{"formula": "α-cristobalite SiO2(101) slab bearing 4.9 single silanols (≡Si-OH) per square nanometer of surface", "case": "band of the bend of OH bonded to Si (mixed with the Si-O stretch of OH bonded to Si; motion of the slab's own bonds; 4 modes per cell) at the reacting site after the step O-H* + SiMe3Cl → O-SiMe2Cl* + CH4, computational cell 1.6 nm² in area", "xc": "r2SCAN+rVV10", "remark": "such values missed their lab check in r2SCAN+rVV10; the product may have lower forms", "intensity-weighted mean harmonic frequency [cm^-1]": 888}